First-principles data

r²SCAN+rVV10 predicts that rhombohedral titanium tin fluoride TiSnF6 [R-3] has a density ρ of 3.96 g cm⁻³, a decomposition energy (negative if stable) of 40 meV atom⁻¹ and a cohesion energy of 4.91 eV atom⁻¹.
DFT-r2SCAN predicts that hexagonal rhenium osmium boride ReOs3B4 [P-6m2] has a net magnetic moment μ of 0.00 μB/atom.
PBEsol predicts that HfO2: polar orthorhombic HfO2 with 3 Si and 1 H added, and 3 Hf removed, in charge state −1, structure 6adc8f has an energy difference ΔE with respect to the starting configuration of -1.81 eV.
DFT-r2SCAN gives tetragonal sodium lithium oxide NaLi3O2 [P-4m2] a net magnetic moment μ of 0.00 μB/atom.
DFT-PBEsol predicts that Tl dissolved in Cu at 250 °C has a binding energy between a solute atom and a vacancy of 0.407 eV and a solute-induced relaxation volume of 11.5 Å³.
DFT-r2SCAN predicts that orthorhombic Ca-Pd-Ga compound CaPdGa [Pnma] has an enthalpy of formation of -0.78 eV atom⁻¹.
r²SCAN+rVV10 predicts that the (101) surface of PbF4 [I41/amd] has an IE (semilocal DFT) of 10.82 eV and an electron affinity (semilocal DFT) of 8.79 eV.
r²SCAN+rVV10 predicts that a (0001)-oriented surface of hexagonal calcium copper arsenide CaCuAs [P6_3/mmc] has a work function φ of 1.99 eV.
DFT-r2SCAN predicts that ε-tricopper antimonide has a cell volume per atom of 14.6 Å³/atom.
r²SCAN+rVV10 predicts that orthorhombic Ac-Ru-Al compound Ac2RuAl [Pmmn] has a cell volume per atom of 28.9 Å³/atom.
r²SCAN+rVV10 predicts that KTaN2 [P4/nmm] has a cell volume per atom of 16.7 Å³/atom.
DFT-PBE predicts that tetragonal barium magnesium aluminum silicide Ba2MgAl4Si [P4mm] has an enthalpy of formation of -0.30 eV atom⁻¹.